According to harmonic transition-state theory on r2SCAN+rVV10//rev-vdW-DF2, the reaction HCHO* → CH2* + O* on Ru(0001) precovered with 1.9 (Cp) per nm² (1.59 nm² cell) (remark: the same calculation in rev-vdW-DF2 missed its lab check on clean surfaces' barriers) has a log10(kf/s⁻¹) at 200 °C of 1.5, a log10(kf/s⁻¹) at 300 °C of 3.5, a log10(kf/s⁻¹) at 400 °C of 5.0 and a log10 of the site-normalized backward rate constant in s⁻¹ at unit coverages, 300 °C of -5.7. According to HSE06 on r2SCAN+rVV10 geometries, 2H-MoS2 (P63/mmc) with a substitutional P_S density of 5.8×10²⁰ cm⁻³ (1.56% of the S sublattice) (bulk layered crystal, periodic array of neutral dopants, at the undoped r2SCAN+rVV10 lattice, no spin-orbit coupling) (remark: not checked against measurements) has a shift of the valence band maximum on doping, referenced to the host atomic cores of 0.129 eV, a spectral weight PKm(k) of the valence band edge state of 95 %, a P share of the VB edge of 2.7 %, a host-core-aligned shift of the conduction band minimum (CBM) with doping of 0.020 eV, a Bloch character retained by the conduction band edge of 98 % and a percentage contribution of phosphorus to the conduction band minimum (CBM) of 0.2 %. At the r2SCAN on PBEsol geometries level, P substituting for Ta at a ⟨100⟩ edge dislocation in Ta (Im-3m) (Burgers vector ⟨100⟩, line along ⟨011⟩, glide plane (011), one defect per 9.3 Å of line) (remark: this method missed its lab check) shows a binding energy to the dislocation (positive = attractive) of 3.07 eV. According to r²SCAN, a Fe atom occupying a Ga lattice site neighboring interstitial Be in wurtzite GaN (charge +1, Cs symmetry, local vibrational mode: the 7th highest of 7, in a phonon gap) (remark: its lab check passed, but had no case like this) has a harmonic frequency of 435 1/cm and a harmonic frequency ω with nitrogen-15 substituted for one nitrogen-14 atom at a distance of 1.79 Å from the defect's beryllium of 430 1/cm. At the ωB97M-V/SMD//B3LYP-D4 with no outer waters level, the aqueous conversion of [WO3(C2H4O2)(H2O)]²⁻ (distorted octahedral, singlet, ligand bound by 2 alcohol O) to [WO3(C2H4O2)]²⁻ (trigonal bipyramidal, singlet, ligand bound by 2 alcohol O) (balanced by liquid water; ligand, in any protonation state: ethylene glycol) (remark: not checked against measurements) shows a standard-state Gibbs free energy change (25 °C) of -13.0 kJ mol⁻¹. At the RPBE//rev-vdW-DF2 level, the reaction Al(CH3)3Cl* → Al(CH3)2Cl* + CH3* on Mo(321) (remark: this method puts whole depositions too far uphill) shows a reaction energy with each species adsorbed separately of -1.39 eV. According to r2SCAN ΔSCF on r2SCAN+rVV10 geometries, a C atom (in C5HF6O2; bonded to O and 2 C; one of 2 alike) of reacted hexafluoroacetylacetone (enol) (split into C5HF6O2 (on Y) and H (on O)) on hydroxylated bixbyite Y2O3(111), with 3.1 bridging OH per nm² (coverage 0.52 per nm²) (remark: its lab check passed, but had no case like this; other products may be lower; less sure, as electrons probably drifted into a level that the hole pulls down) has a C 1s BE (vs. E_vac of the adsorbate-free surface, one-point calibration to experiment) of 291.84 eV. At the r2SCAN on rescaled PBEsol geometries level, a free-standing (111) nanofilm (thickness 1 nm) of Ni (Fm-3m) (5 atomic layers, 300 K, current along [10-1]) (remark: not checked against measurements) shows a G_ball/W of 19.4 G₀/nm, a ballistic conductance normalised to cross-sectional area of 1.50 ×10¹⁵ S/m², a ratio of ballistic conductance per cross-sectional area to that of the bulk of 0.883, a σ/σ_bulk (same constant τ) of 0.954 and a percentage of ballistic conductance carried by majority-spin electrons of 39 %. At the r²SCAN level, an O atom (bonded to 3 In; 3.12 Å from the defect) at an O vacancy holding one H (charge +1; as H on metal; the missing O was bonded to 2 In and 2 Ga; nearest metals Ga at 1.8 Å, Ga at 2.1 Å, In at 2.5 Å, In at 2.6 Å and In at 3.6 Å) in non-crystalline In–Ga–Zn oxide with [In]:[Ga]:[Zn] = 3:2:1 (remark: not checked against measurements; a learned potential made the glass; without the cell's charged background, about 0.2 eV higher per unit of positive charge; with the core hole its sign may differ) shows an O 1s XPS binding energy shift (initial-state approximation) referenced to the mean of all O sites in the defect-free film of -0.07 eV and an O 1s binding energy shift in the initial-state approximation, relative to the same atom without the defect of 0.14 eV. According to r2SCAN+rVV10//rev-vdW-DF2, the reaction Ir(MeCp)(cod)* → Ir(MeCp)* + cod* on Ir(211) precovered with 7.7 O per nm² (1.82 nm² cell, cod: 1,5-cyclooctadiene) (remark: the same calculation in rev-vdW-DF2 missed its lab check on clean surfaces' barriers; DFT didn't follow the whole path; it binds differently on the clean surface; the clean surface's value is doubtful) has a coverage-induced shift of the transition-state energy from its clean-surface value, both relative to the gas phase of 2.71 eV. According to r²SCAN, a-InGaZnO4:O_i (charge -2, as an oxide ion, with O bonded to Zn at 1.91 Å, Zn at 1.95 Å, In at 2.12 Å) (remark: a learned potential made the glass) has a highest harmonic LVM wavenumber of the defect in a rigid host of 579 1/cm and a Bader charge q_Bader of that O of -1.27 e. According to HSE06 on r2SCAN geometries, a Zn atom (bonded to 4 O; 3.58 Å from the defect) at an O vacancy holding one H (charge -1; as H on metal; the missing O was bonded to 1 In and 3 Zn; nearest metals Zn at 1.6 Å, Zn at 1.9 Å, In at 2.1 Å, Zn at 2.5 Å and Zn at 3.1 Å) in amorphous indium zinc oxide with an atomic In:Zn ratio of 1:5 (remark: such values missed their lab check; a learned potential made the glass; it may ionize in a larger cell; metals trap two of the electrons, and in HSE06 such forms are almost never as stable as charge +1) has a ⁶⁷Zn quadrupole coupling constant (C_Q) of -17.1 MHz. At the PBEsol (partly with r2SCAN force constants) + T-matrix and Boltzmann transport level, a Mn atom occupying a Sn lattice site in rutile SnO2 (P4_2/mnm) (neutral, 3 unpaired electrons, averaged over directions) (remark: the same calculation in r2SCAN missed its lab check; leaves out scattering by the defect's spin or reorientation) shows a phonon thermal conductivity at room temperature and a defect density of 1 × 10¹⁷ cm⁻³ of 38.4 W/m·K, a lattice thermal conductivity (LTC) with 1 × 10^18 defects/cm^3 at room temperature of 38.3 W/m·K, a phononic thermal conductivity at room temperature with 1 × 10¹⁹ defects per cubic centimetre of 37.7 W/m·K, a kph (300 K, defect conc. 1e20 cm⁻³) of 33.2 W/m·K and a phonon thermal conductivity at room temperature and a defect density of 1 × 10²¹ cm⁻³ of 20.2 W/m·K. According to GGA-PBEsol, the band of the antisymmetric Hf-O stretch of O bonded to three Hf and Mo (one mode per cell) at the reacting site after the step O-MoO2Cl* + H2O → O-MoO2(OH)* + HCl (earlier: MoO2Cl2 binds at O-H and loses Cl as HCl) on hydroxylated monoclinic HfO2(-111), with 2.3 terminal OH and 2.3 bridging OH per nm² (1.3 nm² cell) (remark: such values missed their lab check in r2SCAN+rVV10; the product may have lower forms; less sure, as it couples to atoms that were held) has a harmonic vibrational frequency of 566 1/cm. According to transition-state theory on HSE06-D3(BJ)//r2SCAN+rVV10 with a ωB97M-V cluster correction, the reaction N-H* + As(NMe2)3 → N-As(NMe2)2* + HNMe2 (first ligand exchange) on β-Si3N4(0001) with 6.0 NH2 and 6.0 NH per nm² (1.50 nm² cell) (remark: r2SCAN+rVV10 missed its lab check on barriers) has a base-10 logarithm of the forward reaction rate constant (s⁻¹) from the adsorbed complex at 100 °C of -6.8, a base-10 logarithm of the forward reaction rate constant (s⁻¹) from the adsorbed complex at 200 °C of -2.7, a base-10 logarithm of the forward reaction rate constant (s⁻¹) from the adsorbed complex at 300 °C of -0.1 and a base-10 logarithm of the forward reaction rate constant (s⁻¹) from the adsorbed complex at 400 °C of 1.8. According to ωB97M-V//r2SCAN+rVV10, the reaction Al* + 3 F* + 2 Zn(C2H5)2(g) → Al vacancy + AlF(C2H5)2(g) + 2 ZnF(C2H5)(g) at a top Al atom (originally bonded to 6 F) on α-AlF3(01-12) at its sixfold site (1.92 nm² cell) (remark: r2SCAN+rVV10 missed its lab check on which materials etch) has an overall reaction energy per atom removed of 6.88 eV. At the HSE06 ΔSCF on r2SCAN geometries level, an O atom (neighbours Zn at 1.88 Å (which has 4 O), Zn at 1.90 Å (4 O), In at 2.15 Å (5 O); 3.49 Å from the defect) at an O vacancy holding one H (charge -1; as H on metal; the missing O was bonded to 3 In and 1 Zn; nearest metals In at 2.0 Å, Zn at 2.4 Å, In at 2.4 Å, In at 2.5 Å and Zn at 2.9 Å) in non-crystalline In–Ga–Zn oxide with [In]:[Ga]:[Zn] = 2:1:3 (remark: not checked against measurements; a learned potential made the glass; metals trap two of the electrons, and in HSE06 such forms are almost never as stable as charge +1; includes a lasting rearrangement of the glass; without the cell's charged background, about 0.2 eV higher per unit of positive charge) shows a core-electron binding energy shift ΔCEBE of O 1s from the O mean in the defect-free film of -0.45 eV. According to rev-vdW-DF2, one Zn atom filling a single Si vacancy in the top atomic layer of the Si-terminated (021) facet of ZrSi2 (axes c < a < b) (remark: this method missed its lab check on pure metals; metastable, as the impurity lies lower away from the site) has a formation energy of substitutional Zn on the Si site (referenced to the elemental solids) of 0.53 eV and an impurity segregation energy, E(this site) − E(same site type 5.6 Å deep) of -0.19 eV. At the G0W0@ωB97X-D3(BJ)//ωB97X-D3(BJ) level, gaseous SiF3(acac) (name: (acetylacetonato)trifluorosilane) shows an ionisation energy of occupied level 13, counted from the highest, degenerate levels grouped of 16.1 eV, an ionisation energy of occupied level 14, counted from the highest, degenerate levels grouped of 16.1 eV, an ionisation energy of occupied level 15, counted from the highest, degenerate levels grouped of 16.8 eV, an ionisation energy of occupied level 16, counted from the highest, degenerate levels grouped of 16.9 eV, an ionisation energy of occupied level 17, counted from the highest, degenerate levels grouped of 17.7 eV and an ionisation energy of occupied level 18, counted from the highest, degenerate levels grouped of 18.1 eV. According to PBEsol on rescaled r2SCAN geometries, interstitial O in Ta2C (P-3m1) (most stable site, O taken from H2O with release of H2) (remark: not checked against measurements) has a solution energy E_sol excluding zero-point energy of 0.20 eV and a solution energy including r2SCAN zero-point energy of -0.01 eV. At the r2SCAN with semicore states level, an O atom (bonded to 1 Ga and 2 Zn at 1.84 to 2.01 Å) in amorphous gallium zinc oxide with an atomic Ga:Zn ratio of 1:2 (defect-free, quenched sample 7) (remark: such values missed their lab check; a learned potential made the glass) shows a C_Q(¹⁷O) of -3.81 MHz. At the rev-vdW-DF2//r2SCAN+rVV10 level, the reaction Zr(NH2)3* + F* → Zr vacancy + ZrF(NH2)3(g) at a top Zr atom (originally bonded to 6 F; already out on the surface, 6.4 Å from its lattice site) on fluorinated m-ZrO2(-111), F areal density 18.0 × 10¹⁴ cm⁻² (in a rebuilt form of the surface, 1.33 nm² cell) (remark: not checked against measurements; includes a rearrangement of the surface; the surface has many rebuilt forms, and lower ones may exist; the surface is metastable, as it has a lower form) shows an etch product desorption energy of 3.52 eV. At the LAK on r2SCAN geometries level, an O atom (bonded to 1 In and 2 Ga at 1.79 to 2.10 Å) in amorphous indium gallium oxide with an atomic In:Ga ratio of 1:2 (defect-free, quenched sample 6) (remark: such values missed their lab check; a learned potential made the glass; the sign means little, as η is near 1) shows a C_Q(¹⁷O) of -4.36 MHz. At the r2SCAN on r2SCAN+rVV10 geometries level, a Pt atom (in C8H13Pt; bonded to 3 C, and to Ge of the surface) of reacted Pt(MeCp)Me3 (split into C8H13Pt (on Ge and Si) and CH3 (on Si)) on clean Si0.5Ge0.5(100)-p(2×2) with buckled dimers (coverage 0.82 per nm²) (remark: one random arrangement of the alloy; other products may be lower) shows a net Bader charge of the platinum atom in the ground state of 0.13 e.